First-principles data

Ni$_{2}$CoTa$_{3}$Si$_{3}$ (P3m1) / BLYP / calculated E$_{g}$ 0.0 eV
CaSrSi$_{4}$O$_{10}$ (P1) / PBEsol / enthalpy of formation -3.0 eV atom⁻¹
Mo$_{3}$Ta$_{2}$ (C2/m) / MACE-MPA-0 (machine-learned potential) / frequency of the lowest Γ-point optical mode (negative values denote imaginary frequencies) 128.7 cm⁻¹
Mg3BN3 (P4/mmm) / PBEsol / median optical transition energy 6.261 eV
C$_{13}$H$_{16}$Ru (P2$_{1}$2$_{1}$2$_{1}$) / HLE17 / calculated E$_{g}$ 3.3 eV
Ni$_{3}$PdZr$_{2}$HfP$_{4}$ (Pm) / PBEsol+DMFT / largest paramagnetic-state d-shell local moment at long times 0.033 Bohr magnetons / instantaneous d-shell moment (maximum over sites) 0.999 Bohr magnetons / quasiparticle mass renormalisation 1.101
Ga$_{3}$Cr$_{7}$ (C2/m) / MACE-MPA-0 (machine-learned potential) / frequency of the lowest Γ-point optical mode (negative values denote imaginary frequencies) 85.44 cm⁻¹
KMnCl3 (Pm-3m), -2% biaxial strain in the (111) plane / HSE06 (remark: doubtful) / hole effective mass m$_{h}$* harmonically averaged over directions 0.990 m_e